Simulation summary

## S on the Ni sublattice at the Σ5 (310)[001] symmetric tilt GB of NiSi2 with the fluorite structure, areal solute density 1/0.92 nm⁻²
RPBE results
remark: not checked against measurements; the solute relaxes over 1 Å off that site
impurity segregation energy at the most favourable site with respect to a substitutional lattice site in bulk NiSi2 (negative = exothermic): -2.23 eV